Q: What does HSE06 give for La2(SO4)(SeO3)2 [C2/c, monoclinic] (temperature: 300)?
A: The κL along the highest-κL direction (BTE, HSE06, 300 K) is 1.35 W/mK, the directionally averaged lattice thermal conductivity κL of the isotopically pure crystal at room temperature from the HSE06 phonon BTE is 1.15 W/mK, the four-phonon scattering rate normalized to the total rate for heat-carrying phonons at room temperature (BTE at the HSE06 level) is 8.7 %, the κ-weighted median phonon MFP (HSE06, BTE, 300 K) is 8.2 nm, the lattice thermal conductivity along the a axis at room temperature from the Boltzmann transport equation with HSE06 is 1.04 W/mK and the lattice thermal conductivity along the b axis at room temperature from the Boltzmann transport equation with HSE06 is 1.35 W/mK.

Task: estimate the HSE06 result for TlNi3ScHf3Te8 [P3m1, trigonal] (temperature: 300).
Answer: κL along the highest-κL direction (BTE, HSE06, 300 K) 1.02 W/mK, directionally averaged lattice thermal conductivity κL of the isotopically pure crystal at room temperature from the HSE06 phonon BTE 0.72 W/mK, four-phonon scattering rate normalized to the total rate for heat-carrying phonons at room temperature (BTE at the HSE06 level) 19.7 %, κ-weighted median phonon MFP (HSE06, BTE, 300 K) 21.9 nm, lattice thermal conductivity along the a axis at room temperature from the Boltzmann transport equation with HSE06 1.02 W/mK and lattice thermal conductivity along the b axis at room temperature from the Boltzmann transport equation with HSE06 1.02 W/mK

Q: What does HSE06 give for MgZn3Ti4O12 [R3] (temperature: 300)?
A: The κL along the highest-κL direction (BTE, HSE06, 300 K) is 4.84 W/mK, the directionally averaged lattice thermal conductivity κL of the isotopically pure crystal at room temperature from the HSE06 phonon BTE is 4.57 W/mK, the four-phonon scattering rate normalized to the total rate for heat-carrying phonons at room temperature (BTE at the HSE06 level) is 9.1 %, the κ-weighted median phonon MFP (HSE06, BTE, 300 K) is 43.9 nm, the lattice thermal conductivity along the a axis at room temperature from the Boltzmann transport equation with HSE06 is 4.40 W/mK and the lattice thermal conductivity along the b axis at room temperature from the Boltzmann transport equation with HSE06 is 4.40 W/mK.

Q: What does HSE06 give for barium gadolinium tungsten oxide (Ba6Gd2W3O18) [R-3, rhombohedral] (temperature: 300) (remark: without scattering by spins)?
A: The κL along the highest-κL direction (BTE, HSE06, 300 K) is 1.23 W/mK, the directionally averaged lattice thermal conductivity κL of the isotopically pure crystal at room temperature from the HSE06 phonon BTE is 1.10 W/mK, the lattice thermal conductivity along the a axis at room temperature from the Boltzmann transport equation with HSE06 is 1.23 W/mK, the lattice thermal conductivity along the b axis at room temperature from the Boltzmann transport equation with HSE06 is 1.23 W/mK and the lattice part of the thermal conductivity parallel to c at room temperature (Boltzmann transport theory, HSE06 hybrid DFT) is 0.83 W/mK.

Q: What does HSE06 give for lead titanium oxide (Pb2TiO6) [P4_2/mnm, tetragonal] (temperature: 300)?
A: The κL along the highest-κL direction (BTE, HSE06, 300 K) is 6.26 W/mK, the directionally averaged lattice thermal conductivity κL of the isotopically pure crystal at room temperature from the HSE06 phonon BTE is 6.25 W/mK, the four-phonon scattering rate normalized to the total rate for heat-carrying phonons at room temperature (BTE at the HSE06 level) is 7.5 %, the κ-weighted median phonon MFP (HSE06, BTE, 300 K) is 20.0 nm, the lattice thermal conductivity along the a axis at room temperature from the Boltzmann transport equation with HSE06 is 6.21 W/mK and the lattice thermal conductivity along the b axis at room temperature from the Boltzmann transport equation with HSE06 is 6.21 W/mK.

Q: What does HSE06 give for chalcopyrite CuBS2 (temperature: 300)?
A: The κL along the highest-κL direction (BTE, HSE06, 300 K) is 11.96 W/mK, the directionally averaged lattice thermal conductivity κL of the isotopically pure crystal at room temperature from the HSE06 phonon BTE is 10.94 W/mK, the four-phonon scattering rate normalized to the total rate for heat-carrying phonons at room temperature (BTE at the HSE06 level) is 9.3 %, the κ-weighted median phonon MFP (HSE06, BTE, 300 K) is 217.2 nm, the lattice thermal conductivity along the a axis at room temperature from the Boltzmann transport equation with HSE06 is 10.19 W/mK and the lattice thermal conductivity along the b axis at room temperature from the Boltzmann transport equation with HSE06 is 10.19 W/mK.

Q: What does HSE06 give for rhombohedral Lu6MoO12 (temperature: 300)?
A: The κL along the highest-κL direction (BTE, HSE06, 300 K) is 3.12 W/mK, the directionally averaged lattice thermal conductivity κL of the isotopically pure crystal at room temperature from the HSE06 phonon BTE is 2.68 W/mK, the four-phonon scattering rate normalized to the total rate for heat-carrying phonons at room temperature (BTE at the HSE06 level) is 18.9 %, the κ-weighted median phonon MFP (HSE06, BTE, 300 K) is 27.9 nm, the lattice thermal conductivity along the a axis at room temperature from the Boltzmann transport equation with HSE06 is 2.46 W/mK and the lattice thermal conductivity along the b axis at room temperature from the Boltzmann transport equation with HSE06 is 2.46 W/mK.

Task: estimate the HSE06+D3 result for NiPtS2Br2 [P-3m1, trigonal] (temperature: 300) (remark: without scattering by spins).
Answer: κL along the highest-κL direction (BTE, HSE06, 300 K) 44.46 W/mK, directionally averaged lattice thermal conductivity κL of the isotopically pure crystal at room temperature from the HSE06 phonon BTE 30.66 W/mK, lattice thermal conductivity along the a axis at room temperature from the Boltzmann transport equation with HSE06 44.46 W/mK, lattice thermal conductivity along the b axis at room temperature from the Boltzmann transport equation with HSE06 44.46 W/mK and lattice part of the thermal conductivity parallel to c at room temperature (Boltzmann transport theory, HSE06 hybrid DFT) 0.63 W/mK

Q: What does HSE06 give for BaAs2O6 [P-31m, trigonal] (temperature: 300)?
A: The κL along the highest-κL direction (BTE, HSE06, 300 K) is 14.90 W/mK, the directionally averaged lattice thermal conductivity κL of the isotopically pure crystal at room temperature from the HSE06 phonon BTE is 11.71 W/mK, the four-phonon scattering rate normalized to the total rate for heat-carrying phonons at room temperature (BTE at the HSE06 level) is 4.4 %, the κ-weighted median phonon MFP (HSE06, BTE, 300 K) is 21.7 nm, the lattice thermal conductivity along the a axis at room temperature from the Boltzmann transport equation with HSE06 is 14.90 W/mK and the lattice thermal conductivity along the b axis at room temperature from the Boltzmann transport equation with HSE06 is 14.90 W/mK.

Task: estimate the HSE06 result for calcium tin oxide (Ca2SnO4) [Pbca, orthorhombic] (temperature: 300).
Answer: κL along the highest-κL direction (BTE, HSE06, 300 K) 6.43 W/mK, directionally averaged lattice thermal conductivity κL of the isotopically pure crystal at room temperature from the HSE06 phonon BTE 6.26 W/mK, four-phonon scattering rate normalized to the total rate for heat-carrying phonons at room temperature (BTE at the HSE06 level) 6.2 %, κ-weighted median phonon MFP (HSE06, BTE, 300 K) 32.9 nm, lattice thermal conductivity along the a axis at room temperature from the Boltzmann transport equation with HSE06 6.43 W/mK and lattice thermal conductivity along the b axis at room temperature from the Boltzmann transport equation with HSE06 6.19 W/mK

Q: What does HSE06 give for Cs3InSb2 [Immm] (temperature: 300)?
A: The κL along the highest-κL direction (BTE, HSE06, 300 K) is 0.27 W/mK, the directionally averaged lattice thermal conductivity κL of the isotopically pure crystal at room temperature from the HSE06 phonon BTE is 0.24 W/mK, the four-phonon scattering rate normalized to the total rate for heat-carrying phonons at room temperature (BTE at the HSE06 level) is 16.9 %, the κ-weighted median phonon MFP (HSE06, BTE, 300 K) is 10.7 nm, the lattice thermal conductivity along the a axis at room temperature from the Boltzmann transport equation with HSE06 is 0.23 W/mK and the lattice thermal conductivity along the b axis at room temperature from the Boltzmann transport equation with HSE06 is 0.22 W/mK.

Q: What does HSE06 give for Zn7O6S [C2] (temperature: 300)?
A: The κL along the highest-κL direction (BTE, HSE06, 300 K) is 26.06 W/mK, the directionally averaged lattice thermal conductivity κL of the isotopically pure crystal at room temperature from the HSE06 phonon BTE is 25.83 W/mK, the four-phonon scattering rate normalized to the total rate for heat-carrying phonons at room temperature (BTE at the HSE06 level) is 8.2 %, the κ-weighted median phonon MFP (HSE06, BTE, 300 K) is 207.5 nm, the lattice thermal conductivity along the a axis at room temperature from the Boltzmann transport equation with HSE06 is 26.02 W/mK and the lattice thermal conductivity along the b axis at room temperature from the Boltzmann transport equation with HSE06 is 24.29 W/mK.

Task: estimate the HSE06 result for Zn2SnSiN4 [Pmn21].
Answer: κL along the highest-κL direction (BTE, HSE06, 300 K) 43.23 W/mK

Q: What does HSE06 give for gallium aluminum nitride (GaAl3N4) [Pmn2_1, orthorhombic] (temperature: 300)?
A: The κL along the highest-κL direction (BTE, HSE06, 300 K) is 127.09 W/mK, the directionally averaged lattice thermal conductivity κL of the isotopically pure crystal at room temperature from the HSE06 phonon BTE is 124.69 W/mK, the four-phonon scattering rate normalized to the total rate for heat-carrying phonons at room temperature (BTE at the HSE06 level) is 1.7 %, the κ-weighted median phonon MFP (HSE06, BTE, 300 K) is 546.3 nm, the lattice thermal conductivity along the a axis at room temperature from the Boltzmann transport equation with HSE06 is 121.34 W/mK and the lattice thermal conductivity along the b axis at room temperature from the Boltzmann transport equation with HSE06 is 112.29 W/mK.

Q: What does HSE06 give for AgMn4O8 [Cm] (temperature: 300) (remark: without scattering by spins, k-mesh untested)?
A: The κL along the highest-κL direction (BTE, HSE06, 300 K) is 31.14 W/mK, the directionally averaged lattice thermal conductivity κL of the isotopically pure crystal at room temperature from the HSE06 phonon BTE is 14.15 W/mK, the lattice thermal conductivity along the a axis at room temperature from the Boltzmann transport equation with HSE06 is 4.82 W/mK, the lattice thermal conductivity along the b axis at room temperature from the Boltzmann transport equation with HSE06 is 31.14 W/mK and the lattice part of the thermal conductivity parallel to c at room temperature (Boltzmann transport theory, HSE06 hybrid DFT) is 5.94 W/mK.

Q: What does HSE06 give for Si2ON2 [Cmc2_1, orthorhombic]?
A: The κL along the highest-κL direction (BTE, HSE06, 300 K) is 99.00 W/mK and the HSE06 gain in phonon thermal conductivity at room temperature on removing isotope scattering is 1.6 %.